crystal; space group; method; calculated Eg^dir − Eg (DD-RSH-CAM) [eV]
Y2IrTaO7; Imma; DD-RSH-CAM with spin-orbit coupling; 0.53